Computed values

Within PBEsol, Ti$_2$Cr$_2$GaC$_3$ [P6$_3$/mmc, #194] is found to have a magnetic moment per atom of 0.00 μ_B/atom.

Within r²SCAN, the (11-1) surface of Sc3ZrO [Cm] is found to have an E$_{surf}$ of 1.50 J/m2.

In the lab, MnTe (NiAs type, P63/mmc) shows an ordered moment of 5 μB (for Mn). Within r²SCAN+rVV10, MnTe [P4/nmm, #129] is found to have a largest atom-resolved magnetic moment of 4.19 Bohr magnetons, a magnetization of 0.00 T and an energy by which FM order is favored over the best competing order of -340 meV per magnetic atom.

Within r²SCAN+rVV10, TiCu$_3$P$_2$ [P$\bar{3}$m1, #164] is found to have an atomic volume of 13.7 Å^3/atom.

Within r²SCAN, CaTa$_2$Ni$_4$ [C2/m, #12] is found to have a theoretical density of 8.93 g/cm³, an energy relative to competing phases of 63 meV/atom, an atomization energy per atom of 5.44 eV atom⁻¹ and a Fermi-level density of states of 0.49 per eV per atom.

Experiment gives Al2Se3 (Cc) a formation enthalpy of -566.9 kJ/mol (monoclinic, 298.15 K). Al$_2$Se$_3$ [Cc, #9] was studied in r²SCAN, where its formation enthalpy equals -1.01 eV atom⁻¹.

CaScCCl [P6$_3$mc, #186] was studied in r²SCAN, where its shear modulus equals 28 GPa and its Young's modulus equals 74 GPa.

LaMgSi$_2$ [Cmmm, #65] was studied in r²SCAN, where its magnetic moment per atom equals 0.00 μ_B/atom.

The (100) surface of AlO(NO3) [Pnma] was studied in r²SCAN, where its E$_{surf}$ equals 0.33 J/m2.

Within r²SCAN+rVV10, Ba5Ti4Ge(BO3)10 [R-3c] is found to have an atomic volume of 11.8 Å^3/atom.

Within r²SCAN, SrHf$_2$CoP$_4$ [Cmmm, #65] is found to have a formation enthalpy of -1.06 eV atom⁻¹.

Within r²SCAN, Na$_4$Li$_7$Cu$_3$SiTe$_9$(510) surface [C222$_1$, #20] is found to have an E$_{surf}$ of 0.27 J/m2.